According to PBEsol on r²SCAN geometries, K diffusion by exchange with a vacancy in WSi2 (space group No. 139) (substitutional on the Si site, paired with V_Si) (remark: not checked against measurements; activation energies built on it missed their lab check) has a migration barrier (within the (001) plane) of 1.47 eV, a upper bound on the migration barrier (in all three dimensions) of 2.34 eV and a top of the highest hop in which the guest moves (above the lowest guest-vacancy pair) of 0.31 eV.

According to r²SCAN+rVV10, the reaction O-H* + ZnEt2 → O-ZnEt* + C2H6 (first ligand exchange) on α-cristobalite SiO2(101) with 2.4 OSiMe3 and 2.4 OH per nm² (1.63 nm² cell) has a length of the new Zn-O bond in the product of 1.80 Å.

At the rev-vdW-DF2 level, an ordered monolayer of the phosphonic acid C18H39O3P (R-PO(OH)2 → RPO3H* + ½ H2, R = octadecyl) on clean titanium (0001) surface (areal density 3.37 nm⁻², 1-molecule supercell) (remark: not checked against measurements; r2SCAN+rVV10's magnetism here may be an artefact; a packing with broken molecules is lower, so the layer may not last; without spin, though the layer may be magnetic) shows a reaction energy per molecule (from the uncoated surface and the gas, negative if favourable) of -5.26 eV and a reaction energy per area (from the uncoated surface and the gas, negative if favourable) of -17.7 eV/nm².

According to r²SCAN+rVV10, the bilayer with ZrS2 below and SnSSe above, AbC AcB stacking, SnSSe layered Se-Sn-S from the bottom (stacking notation starts at the bottom, capitals mark anions, common in-plane lattice imposed on the layers) (remark: not checked against measurements) has a valence band maximum relative to the vacuum above (at Γ) of -6.584 eV, a share of the valence band maximum on layer 1 from the bottom of 1 %, a share of the valence band maximum on layer 2 from the bottom of 99 %, a conduction band minimum relative to the vacuum above (at M) of -5.485 eV, a share of the conduction band minimum on layer 1 from the bottom of 99 % and a share of the conduction band minimum on layer 2 from the bottom of 1 %.